Simulation summary

| Formula | Symmetry | Case | Functional | Remark | Result | measured |
|---|---|---|---|---|---|---|
| Ru3Pt2 | P-3m1, no. 164 | - | DFT (LDA) | - | DOS within ~0.2 eV of EF 1.401 states/eV per atom | - |
| SrMg2Pb | P4/mmm, no. 123 | - | DFT (r2SCAN) | - | DOS within ~0.2 eV of EF 0.487 states/eV per atom; average Fermi velocity 6.818 10⁵ m/s | - |
| FeCoPdNi | Pmmm, no. 47 | uniaxial [010] strain of +1.5% | DFT-PBEsol | - | DOS within ~0.2 eV of EF 0.767 states/eV per atom; spin polarization near the Fermi level -62.36 %; maximum local spin moment 2.907 μB; energy relative to the unstrained structure 1.079 meV/atom; uniaxial stress (tension positive) 2.281 GPa | - |
| W3Ni | Pm-3m | - | DFT-PBEsol | - | DOS within ~0.2 eV of EF 0.765 states/eV per atom | - |
| LiPdGa2 | Fm-3m, no. 225 | - | LAK | - | DOS within ~0.2 eV of EF 0.217 states/eV per atom; average Fermi velocity 11.13 10⁵ m/s | - |
| VReS4 | P-6m2, no. 187 | - | DFT-PBE | - | DOS within ~0.2 eV of EF 0.892 states/eV per atom | - |
| InAuBr2 | P3m1 | - | PBE+D3(BJ) | doubtful | DOS within ~0.2 eV of EF 0.087 states/eV per atom | - |
| NbIr | Pmma, no. 51 | - | DFT (r2SCAN) | - | DOS within ~0.2 eV of EF 0.908 states/eV per atom | - |
| CaPd2Si2 | I4/mmm | at 6 GPa | DFT-PBE | - | DOS within ~0.2 eV of EF 0.521 states/eV per atom | - |
| NaGa4 | I4/mmm, no. 139 | uniaxial [001] strain of -0.5% | AM05 | - | DOS within ~0.2 eV of EF 0.206 states/eV per atom; energy relative to the unstrained structure 0.149 meV/atom; uniaxial stress (tension positive) -0.578 GPa | - |
| bct tin | I4/mmm, no. 139 | - | DFT-PBE | - | DOS within ~0.2 eV of EF 0.550 states/eV per atom; average Fermi velocity 14.83 10⁵ m/s; shear modulus (VRH average) 7.95 GPa; E_Hill 22.57 GPa; C11 54.34 GPa; C12 49.08 GPa | Sn (β (tetragonal), I41/amd): Young's modulus = 44 GPa; Sn (β, I41/amd): shear modulus = 18.4 GPa (293 K) |
| TaP (tantalum phosphide) | P-6m2, no. 187 | - | DFT-PBEsol | - | DOS within ~0.2 eV of EF 0.147 states/eV per atom; shear modulus (VRH average) 134.0 GPa; E_Hill 333.2 GPa; C11 310.2 GPa; C12 125.1 GPa; C13 170.1 GPa | - |
| Ge2Al2Te5 | P-3m1, no. 164 | under an applied pressure of 2 GPa | rev-vdW-DF2 | doubtful | DOS within ~0.2 eV of EF 0.139 states/eV per atom | - |
| Ru2NbN3 | P-3m1, no. 164 | - | DFT (r2SCAN) | doubtful | DOS within ~0.2 eV of EF 0.220 states/eV per atom | - |
| Cr3Si-type Mo3Pt | - | under biaxial strain of +2% in the (111) plane | DFT (r2SCAN) | doubtful: the average over energy may be far from the value at the Fermi level itself, and can even change the other way | DOS within ~0.2 eV of EF 1.034 states/eV per atom | - |
| ZrMoN2 | P-6m2 | +0.75% biaxial strain in the (0001) plane | DFT (LDA) | - | DOS within ~0.2 eV of EF 0.281 states/eV per atom | - |